Simulation summary

Q: What does revPBE give for a two-dimensional crystal of TiSnSe$_2$S$_2$ (remark: doubtful: it includes the strain energy of another functional's geometry)?
A: The E$_{mix}$ (reference: TiSnS$_4$ and TiSnSe$_4$ sheets of the same type) is 0.147 meV/atom.